1. Sr3Ta2HfO9 (P-3m1, trigonal): rev-vdW-DF2 DOS within ~0.4 eV of EF 0.214 states/eV per atom
2. SrMg2Hg6 (Immm, orthorhombic): optB88-vdW DOS within ~0.2 eV of EF 0.344 states/eV per atom
3. GeBiGaTe4, atomically thin sheet: PBEsol calculated Eg 0.00 eV
4. magnesium zirconate (R-3, rhombohedral): PBEsol average volume per atom 11.5 Å^3/atom
5. C5H9NO6S (P-1, triclinic), +1.5% uniaxial strain along [001]: HSE06+D3 maximum first-shell bond length around hydrogen 1.339 Å, strain averaged over the two transverse directions -0.265 %
6. Ru3Co2Rh3 (Pmm2, orthorhombic), at 2.5 GPa: BEEF-vdW DOS within ~0.2 eV of EF 1.310 states/eV per atom, spin polarization ratio near the Fermi energy 5.68 %, highest spin magnetic moment among all atomic sites 1.510 μB
7. layered perovskite Sr2MoO4: CHGNet 0.3.0 (machine-learned potential) average volume per atom 15.0 Å^3/atom
8. BaZnGa2Ge (I-4m2, tetragonal): r2SCAN DOS within ~0.2 eV of EF 0.273 states/eV per atom
9. PuRu2Si2 (Fmmm, orthorhombic), +3.6% biaxial strain in the (001) plane, other dimensions held: MVS (remark: not the ground state) magnetization M 0.00 μB/atom
10. ordered Ta0.25Nb0.75CoP (Pm, monoclinic), at 6 GPa: SevenNet-0 (machine-learned potential) average volume per atom 12.5 Å^3/atom
11. RuCu2 (Cmcm, orthorhombic): MACE-MPA-0 (machine-learned potential) lowest zone-centre optic mode frequency (negative when imaginary) 112.4 1/cm
12. langasite-type La3Ga5SnO14, -3% biaxial strain in the (0001) plane, other dimensions held: r2SCAN calculated direct gap Eg,dir 4.406 eV [lab value: unstrained La3Ga5SnO14 (langasite family, P321): band gap = 4.6 eV]
13. MgYRh2Ga2 (P-3m1): PBEsol DOS within ~0.2 eV of EF 0.330 states/eV per atom, GH 54.77 GPa, E_VRH 140.8 GPa, c11 222.9 GPa, c12 89.42 GPa, c13 66.76 GPa
14. B19 WIr, +1.12% shear strain between [001] and [100]: r2SCAN avg. NN distance rNN 2.717 Å, shortest W–neighbor distance in the first coordination shell 2.717 Å, maximum first-shell bond length around tungsten 2.804 Å
15. CaLaYCu6 (P6/mmm, hexagonal): PBEsol average volume per atom 18.7 Å^3/atom
16. Ba4CuAgIn2O8 (I4/mmm): MACE-MPA-0 (machine-learned potential) lowest zone-centre optic mode frequency (negative when imaginary) -50.38 1/cm